First-principles data

According to r2SCAN+rVV10 with HSE06 band edges, Cmcm ZrSi2(001) on P-3m1 HfSe2(0001) (remark: this method failed a lab check: a barrier's change between two metals on one substrate) has a φ_Bn of 0.188 eV and a φ_Bp of 0.811 eV.

At the r2SCAN with HSE06 band edges level, an Ir/ZrO2 gate stack (remark: a learned potential made the glass; doubtful) shows a φ_Bp of 3.11 eV.